First-principles data

| Crystal | Symmetry | Theory | Remark | Result |
|---|---|---|---|---|
| CaSrS2 | R-3m | GGA-PBEsol | - | elastic tensor component C13 37.46 GPa; elastic tensor component C33 97.33 GPa; elastic tensor component C44 46.04 GPa; Poisson's ratio (Voigt–Reuss–Hill average) 0.230; longitudinal acoustic velocity (polycrystalline average) 5.734 km/s; polycrystalline transverse sound velocity 3.394 km/s |
| Mn2Sc3Mg | P4/mmm | r²SCAN | doubtful: it relaxed to a cell whose proportions differ from the given one's by over 8% | elastic tensor component C13 44.34 GPa; elastic tensor component C33 65.33 GPa; elastic tensor component C44 51.68 GPa; largest atomic spin magnetic moment 3.994 μB; Poisson's ratio (Voigt–Reuss–Hill average) 0.250; longitudinal acoustic velocity (polycrystalline average) 5.284 km/s |
| Gd2AsN | P4/mmm | GGA-PBEsol | - | elastic tensor component C13 36.23 GPa; elastic tensor component C33 225.1 GPa; elastic tensor component C44 55.02 GPa; largest atomic spin magnetic moment 6.954 μB; Poisson's ratio (Voigt–Reuss–Hill average) 0.214; longitudinal acoustic velocity (polycrystalline average) 4.804 km/s |
| K2AlH5 | P4/mmm | DFT-LDA | - | elastic tensor component C13 13.89 GPa; elastic tensor component C33 76.97 GPa; elastic tensor component C44 21.03 GPa; Poisson's ratio (Voigt–Reuss–Hill average) 0.205; longitudinal acoustic velocity (polycrystalline average) 5.526 km/s; polycrystalline transverse sound velocity 3.366 km/s |
| NbS | P-6m2 | GGA-PBEsol | - | elastic tensor component C13 139.1 GPa; elastic tensor component C33 396.6 GPa; elastic tensor component C44 129.1 GPa; Poisson's ratio (Voigt–Reuss–Hill average) 0.270; longitudinal acoustic velocity (polycrystalline average) 7.076 km/s; polycrystalline transverse sound velocity 3.974 km/s |
| SnIn2MgN4 | I-42m | HSE | - | elastic tensor component C13 118.9 GPa; elastic tensor component C33 184.5 GPa; elastic tensor component C44 97.15 GPa; Poisson's ratio (Voigt–Reuss–Hill average) 0.305; longitudinal acoustic velocity (polycrystalline average) 6.065 km/s; polycrystalline transverse sound velocity 3.214 km/s |
| Au2SnSb | R-3m | HSE12s | - | elastic tensor component C13 78.20 GPa; elastic tensor component C33 91.20 GPa; elastic tensor component C44 36.73 GPa; Poisson's ratio (Voigt–Reuss–Hill average) 0.406; longitudinal acoustic velocity (polycrystalline average) 3.032 km/s; polycrystalline transverse sound velocity 1.209 km/s |
| Zn4SSeTe2 | P3m1 | PBEsol+D3(BJ) | - | elastic tensor component C13 49.65 GPa; elastic tensor component C33 125.9 GPa; elastic tensor component C44 19.87 GPa; Poisson's ratio (Voigt–Reuss–Hill average) 0.348; longitudinal acoustic velocity (polycrystalline average) 4.280 km/s; polycrystalline transverse sound velocity 2.065 km/s |
| CsHI2 | I4/mcm | HSE | - | elastic tensor component C13 4.61 GPa; elastic tensor component C33 10.07 GPa; elastic tensor component C44 3.30 GPa; Poisson's ratio (Voigt–Reuss–Hill average) 0.284; longitudinal acoustic velocity (polycrystalline average) 1.844 km/s; polycrystalline transverse sound velocity 1.012 km/s |
| Pb2CdSe3 | P-3m1 | HSE | - | elastic tensor component C13 42.38 GPa; elastic tensor component C33 82.46 GPa; elastic tensor component C44 26.08 GPa; Poisson's ratio (Voigt–Reuss–Hill average) 0.326; longitudinal acoustic velocity (polycrystalline average) 3.316 km/s; polycrystalline transverse sound velocity 1.685 km/s |
| CaSr2Te3 | P-3m1 | DFT-LDA | - | elastic tensor component C13 29.80 GPa; elastic tensor component C33 63.43 GPa; elastic tensor component C44 34.21 GPa; Poisson's ratio (Voigt–Reuss–Hill average) 0.250; longitudinal acoustic velocity (polycrystalline average) 3.845 km/s; polycrystalline transverse sound velocity 2.221 km/s |
| Sr2CaSb2 | P-3m1 | vdW-DF3-opt1 | - | elastic tensor component C13 22.33 GPa; elastic tensor component C33 49.62 GPa; elastic tensor component C44 21.10 GPa; Poisson's ratio (Voigt–Reuss–Hill average) 0.314; longitudinal acoustic velocity (polycrystalline average) 3.545 km/s; polycrystalline transverse sound velocity 1.845 km/s |
| FeMn3Hf2 | R-3m | GGA-PBEsol | - | elastic tensor component C13 152.7 GPa; elastic tensor component C33 345.5 GPa; elastic tensor component C44 85.22 GPa; largest atomic spin magnetic moment 1.505 μB; Poisson's ratio (Voigt–Reuss–Hill average) 0.338; longitudinal acoustic velocity (polycrystalline average) 5.117 km/s |
| HfRhNiZn | I-4m2 | GGA-PBEsol | - | elastic tensor component C13 167.2 GPa; elastic tensor component C33 242.6 GPa; elastic tensor component C44 90.79 GPa; direction-averaged Drude plasma frequency 4.809 eV; basal-plane Drude plasma energy ħω_p 2.859 eV; intraband plasma frequency ωp (E ∥ c) 7.283 eV |
| AlTiC2 | P4/mmm | GGA-PBEsol | - | elastic tensor component C13 128.2 GPa; elastic tensor component C33 392.1 GPa; elastic tensor component C44 79.98 GPa; Poisson's ratio (Voigt–Reuss–Hill average) 0.290; longitudinal acoustic velocity (polycrystalline average) 9.460 km/s; polycrystalline transverse sound velocity 5.146 km/s |
| K2MgHfTe4 | I-42m | GGA-PBEsol | - | elastic tensor component C13 10.18 GPa; elastic tensor component C33 58.32 GPa; elastic tensor component C44 9.58 GPa; Poisson's ratio (Voigt–Reuss–Hill average) 0.271; longitudinal acoustic velocity (polycrystalline average) 2.608 km/s; polycrystalline transverse sound velocity 1.462 km/s |